Si (silicon), complex of a substitutional S atom and an O interstitial (S_Si–O_i), charge +1, spin 1/2, about C1 symmetry, nucleus: S with 3 Si at 2.26 to 2.36 Å, part of the defect, 2.93 Å from the atom with the most spin; PBEsol on HSE06 geometries; ³³S quadrupolar coupling constant C_Q 12.6 MHz; Voronoi spin population of the atom 0.050 electrons